HSE06-D3//r2SCAN+rVV10 predicts that NH2 adsorbed on bare amorphous Al2O3 (coverage 0.90 per nm², intact) (remark: not checked against measurements; one small patch, and a learned potential made the glass) has an adsorption energy E_ads (negative = exothermic) of -1.57 eV.

ωB97M-V//r2SCAN+rVV10 predicts that HNMe2 adsorbed on bare monoclinic WO3(001) (coverage 0.92 per nm², intact) has an adsorption energy E_ads (negative = exothermic) of -1.67 eV.